First-principles data

Calculations on a (110)-oriented TaNaN2 surface (I-42d, #122) (15.0 Å thin film) with HISS yield a calculated band gap E_g of 2.38 eV. With HISS, we obtain for a (001) film of Sc2ZrN3 (about 10 Å thick ({110} on the underlying cubic axes), with In for the outermost Sc) a calculated band gap E_g of 0.00 eV. With HISS, we obtain for a (11-20)-oriented Ac2S2Te surface (P-3m1, #164) (7.3 Å thin film) a calculated band gap E_g of 2.49 eV. With hybrid DFT (HSE06), we obtain for a slab model of the (110) surface of Al5Cu (t_film ≈ 9 Å, surface ∥ parent {111}_cubic) a calculated band gap E_g of 0.00 eV. Calculations on SrPbTe2 (P-31m) with DFT (PBEsol) yield a calculated band gap E_g of 0.59 eV. Calculations on a (110)-oriented Zn4Cr surface (I4/m, #87) (8.4 Å thin film) with hybrid DFT (HSE06) yield a calculated band gap E_g of 0.00 eV. With hybrid DFT (HSE06), we obtain for a (11-20)-oriented Y2MgGeO6 surface (R-3, #148) (10.8 Å thin film) a calculated band gap E_g of 5.01 eV. With OFR2, we obtain for AlTaSe2S2 (P-1) a calculated band gap E_g of 0.00 eV. Calculations on BiZn4Sr4As3F4 (I4mm, #107) with r²SCAN+D3(BJ) yield a calculated band gap E_g of 0.79 eV. Calculations on ScGa2AlO6 (C2/c) with DFT (r2SCAN) yield a calculated band gap E_g of 3.79 eV. Calculations on IrFe2 (C2/m, #12) with HISS yield a calculated band gap E_g of 0.00 eV. With HSE06+D3(BJ), we obtain for a two-dimensional structure of Bi5SbS3Te6 (Cm, #8) (layer count 1) a calculated band gap E_g of 1.14 eV. Calculations on a (11-20)-oriented SnPd surface (P63/mmc, #194) (8.1 Å thin film) with hybrid DFT (HSE06) yield a calculated band gap E_g of 0.00 eV. In experiments on bulk SnPd (B31, Pnma), the band gap is 0 eV (a metal, no gap). Calculations on SnCu2Cl6 (R3, #146) with rVV10 yield a calculated band gap E_g of 0.35 eV. Calculations on a (100)-oriented BiMgCa surface (I4/mmm, #139) (4.5 Å thin film) with hybrid DFT (HSE06) yield a calculated band gap E_g of 0.51 eV. Calculations on a (100)-oriented AlGaBAs3 surface (Imm2, #44) (3.8 Å thin film) with hybrid DFT (HSE06) yield a calculated band gap E_g of 1.91 eV. With HSE06@PBE, we obtain for Ba3SrNb2O9 (P-3m1) a calculated band gap E_g of 4.95 eV. With HSEsol, we obtain for Sn5Co2Lu4 (C2/m, #12) a calculated band gap E_g of 0.00 eV. Calculations on a (110)-oriented Ga2BaGe2 surface (Cmcm, #63) (12.2 Å thin film) with HSEsol yield a calculated band gap E_g of 0.00 eV. With hybrid DFT (HSE06), we obtain for a (11-20)-oriented Sr2AsCl surface (R-3m, #166) (6.7 Å thin film) a calculated band gap E_g of 0.93 eV. Calculations on a (001)-oriented ScSe2 surface (C2/m, #12) (5.2 Å thin film) with HISS yield a calculated band gap E_g of 2.48 eV. Calculations on Rh2Sr3BaH10 (Pmm2, #25) with DFT (PBEsol) yield a calculated band gap E_g of 0.44 eV. Calculations on a (100)-oriented Sc5Sb4Se surface (Immm, #71) (8.1 Å thin film) with DFT (LDA) yield a calculated band gap E_g of 0.00 eV. Calculations on a (110)-oriented Pt5Cr surface (P4/mmm, #123) (3.8 Å thin film) with hybrid DFT (HSE06) yield a calculated band gap E_g of 0.00 eV. With hybrid DFT (HSE06), we obtain for Co2Sc2Mg3 (P2/m, #10) a calculated band gap E_g of 0.00 eV. With hybrid DFT (HSE06), we obtain for a (10-11)-oriented Ag2Pd3Y3 surface (P63/mcm, #193) (4.4 Å thin film) a calculated band gap E_g of 0.00 eV. Calculations on Zn2SrAs2 (I4/mmm, #139) with DFT (r2SCAN) yield a calculated band gap E_g of 0.42 eV. Calculations on a (110)-oriented InPd2Ti surface (Fm-3m, #225) (9.0 Å thin film) with HISS+SOC yield a calculated band gap E_g of 0.00 eV. With hybrid DFT (HSE06), we obtain for a (11-20)-oriented AlCu2Co surface (R3m, #160) (3.9 Å thin film) a calculated band gap E_g of 0.00 eV. With hybrid DFT (HSE06), we obtain for AlPd2 (Pnma, #62) a calculated band gap E_g of 0.00 eV. Calculations on half-Heusler BiMgLi (F-43m, #216) with evGW0@r²SCAN yield a calculated band gap E_g of 1.44 eV. When it is measured, the band gap is 0.4 eV (antifluorite type). With hybrid DFT (HSE06), we obtain for FeNi3 (P4/nmm, #129) a calculated band gap E_g of 0.00 eV.